Calculated properties

Crystal  System  Theory  Remark  Calculated mean position of the majority-spin Hf d level in the band gap with respect to the valence band top [eV]  Calculated minimum energy of the spin-majority Hf d level in the band gap, measured from the valence band maximum [eV]  Calculated upper edge of the majority-spin Hf d in-gap level relative to the VBM [eV]  Fractional occupation of the majority-spin Hf d level within the gap [%]  Localisation on the Hf atom of the majority-spin in-gap Hf d band [%]
GaAs:Hf (F-43m, N_Hf = 3.4×10²⁰ cm⁻³, 1.56% of Ga sites)  regularly spaced neutral dopants, constrained to the pristine r2SCAN cell, no SO coupling  TASK on r2SCAN geometries  not checked against measurements  1.59  1.47  1.69  48  64